DFT results

We ran r2SCAN+U on TiMnSr3O7 (No. 107) and found that its formation energy is -3.03 eV per atom.